compound, system, method, remark, result
"fluorinated monoclinic HfO2(-111), with 18.3 F per nm²", "ligand transfer F* + Ga(CH3)3 → CH3* + GaF(CH3)2, which hands CH3 to a top Hf atom (originally bonded to 5 F and 3 O), 1.31 nm² cell", ωB97M-V//r2SCAN+rVV10, "r2SCAN+rVV10 missed its lab check on barriers; a lower path may exist; a more strongly bound state lies off this path; the starting site has a lower form; the surface is metastable, as it has a lower form", "overall barrier (largest rise from any state to a later one, desorption included) 1.57 eV"
α-quartz silicon(IV) oxide, "lithium-carbon pair (Li(i)–C(Si)), charge 0, spin 1/2, about C1 symmetry, nucleus: Si with 4 O at 1.60 to 1.66 Å, 2.69 Å from the atom with the most spin", DD-PBE0 on HSE06 geometries, -, net spin on the atom (in its Voronoi cell) 0.003 electrons